La-Mg-Cu compound LaMg6Cu2 (P4/mmm, No. 123) | r2SCAN | nearest-neighbour spacing d(Cu–Cu): 2.44 angstrom | nearest-neighbour Mg–Cu distance: 2.72 angstrom | nearest-neighbour spacing d(Mg–Mg): 3.06 angstrom | nearest-neighbour La–Cu distance: 3.30 angstrom
calcium yttrium aluminum oxide CaY2AlO (P4/mmm, No. 123) | r2SCAN | nearest-neighbour Ca–O distance: 2.36 angstrom | nearest-neighbour Y–O distance: 2.37 angstrom | nearest-neighbour Y–Al distance: 3.35 angstrom